Simulation summary

Q: What does hybrid DFT (HSE06) give for niobium incorporated on the titanium sublattice in ScTiSbO$_6$ (space group P$\bar{3}$1c, No. 163)?
A: The (+/0) CTL above the VBM is 3.77 eV, the (+/0) CTL below the CBM is 0.67 eV, the (0/-) CTL above the VBM is 4.24 eV and the (0/-) CTL below the CBM is 0.20 eV.

Q: What does r2SCAN with HSE06 band edges give for oxygen incorporated on the phosphorus sublattice in SrCaZnP$_2$ (space group Cmc2$_1$, No. 36) (site 4a at 0 0.42 0.8) (remark: further charges may be stable)?
A: The number of unpaired electrons in the +1 charge state is 0.00 and the number of unpaired electrons in the 0 charge state is 1.

Q: What does DFT (r2SCAN) give for a substitutionally disordered alloy of Cu$_2$Hg$_{0.75}$Mn$_{0.25}$GeS$_4$ (space group Pmn2$_1$, No. 31)?
A: The heat of formation is -0.43 eV atom⁻¹.

Task: estimate the DFT (r2SCAN) result for a (100) slab of AgB$_3$O$_5$ (space group Pna2$_1$, No. 33) (top layer O, then O and B, from the bulk band edges).
Answer: ionisation energy 8.01 eV

Q: What does r2SCAN with HSE06 band edges give for Mg on Sc's site in ScAl3N4 (space group Cm)?
A: The number of unpaired electrons in the 0 charge state is 1 and the number of unpaired electrons in the -1 charge state is 0.00.

Q: What does DFT (r2SCAN) give for a (01$\bar{1}$2) slab of SrMo$_2$(PO$_4$)$_3$ (space group R$\bar{3}$c, No. 167) (top layer half a layer of Sr, then O)?
A: The E$_{surf}$ is 0.95 J m⁻².

Task: estimate the r2SCAN with HSE06 band edges result for sodium incorporated on the indium sublattice in ZnInGaO$_4$ (space group R3m, No. 160) (in the growth that favours it most) (remark: further charges may be stable).
Answer: ΔH$_f$ (E$_F$ = E$_{VBM}$ + E$_g$/2) 3.01 eV

Q: What does r2SCAN with HSE06 band edges give for interstitial H in Au3ScO6 (space group P-1) (in equilibrium with the phases into which the crystal would decompose) (remark: further charges may be stable)?
A: The ΔH$_f$ (E$_F$ = E$_{VBM}$ + E$_g$/2) is 0.64 eV.